Simulation summary

Formula & Space group & Method & Volume [Å³/atom] \\
\hline
triclinic strontium iron americium oxide Sr$_3$Fe$_2$AmO$_8$ & #1 & r2SCAN+U & 13.8 \\
LaBiSe & P4/nmm & r2SCAN+rVV10 & 29.3 \\
tetragonal barium zinc gallium silicide Ba$_2$Zn$_4$GaSi$_3$ & #115 & DFT (r2SCAN) & 20.8 \\
BaCu2Ga2 & C2/c & DFT (r2SCAN) & 21.7 \\
cubic intermetallic MnCo & #221 & DFT (r2SCAN) & 11.5 \\
tetragonal intermetallic SrLa$_2$Pt$_2$ & #127 & DFT (r2SCAN) & 27.7 \\
cubic manganese chromium germanide Mn$_2$CrGe & #216 & DFT (r2SCAN) & 14.6 \\
Na2MgMn2O6 & R-3 & r2SCAN+U & 10.9 \\